Computed values

Compound  System  Theory  Remark  Mixing energy relative to isostructural In4Te2SeS and Ga4Te2SeS sheets [meV per atom]
InGa3Te2SeS  sheet  PBE+D3(BJ)  doubtful: it includes the strain energy of another functional's geometry  17.30